Calculated properties

| crystal | symmetry | method | total (electronic + ionic) dielectric constant | experiment |
|---|---|---|---|---|
| Cs2RbHf3Ge3SbO16 | No. 9 | r2SCANh | 8.2 | - |
| W7O18(PO4)2 | No. 150 | r2SCAN+U | 25.6 | - |
| LiNbWO6 | No. 146 | r2SCANh | 18.1 | - |
| CaBiAlTiO6 | No. 7 | r2SCANh | 203.9 | - |
| NaBa4Al2B8O18Cl3 | No. 102 | DFT (r2SCAN) | 7.8 | - |
| tungsten(VI) oxide | No. 14 | r2SCAN+U | 41.4 | WO3 (monoclinic, P21/c): static permittivity = 1000 (298 K, approximate value) |
| tungsten sulfoselenide | No. 157 | r2SCAN+rVV10 | 21.0 | - |
| NaLuO2 | No. 166 | hybrid DFT (HSE06) | 13.4 | - |
| RbTe2O6 | No. 166 | DFT (r2SCAN) | 24.9 | - |
| Ti5WO13 | No. 5 | hybrid DFT (HSE06) | 379.2 | - |
| Cu2CdTiSe4 | No. 31 | HSEsol | 11.8 | - |
| YAl7N8 | No. 156 | DFT (r2SCAN) | 9.2 | - |